Computed values

## uncoated wurtzite-phase ZnO (10-10), ordered monolayer of the alcohol C10H5F17O (R-OH → RO* + H*, R = 1H,1H,2H,2H-perfluorodecyl, H* on a surface anion), molecules packed at 2.98 per nm², 1 to a cell
rev-vdW-DF2 results
remark: this kind of calculation missed its lab check; such tilts were far too large; protons moved, so the layer isn't quite the equation's product
chain tilt with respect to the substrate normal: 43 °

## a-Ga-Zn-O (cation ratio Ga:Zn = 2:1), O atom (bonded to 2 Ga and 1 Zn; 3.11 Å from the defect) at an O vacancy holding one H (charge +1; as H on metal; the missing O was bonded to 3 Ga; nearest metals Ga at 1.6 Å, Ga at 2.7 Å, Ga at 3.2 Å, Ga at 3.4 Å and Zn at 3.4 Å)
LAK on r2SCAN geometries results
remark: such values missed their lab check; a learned potential made the glass; the sign means little, as η is near 1
¹⁷O NMR quadrupolar coupling parameter C_Q: -4.80 MHz